Calculated properties

[PET-MAD-S 1.6 (machine-learned potential)] cubic ordered GeTe₀.₂₅S₀.₇₅ (#221) (remark: doubtful: the cell and its end members may not have kept one structure): excess enthalpy over a mechanical mixture of Fm-3m GeS and Fm-3m GeTe = 78.24 meV per atom
[PBE] tetragonal ordered GeTe₀.₅S₀.₅ (#123): excess enthalpy over a mechanical mixture of Fm-3m GeS and Fm-3m GeTe = 101.7 meV per atom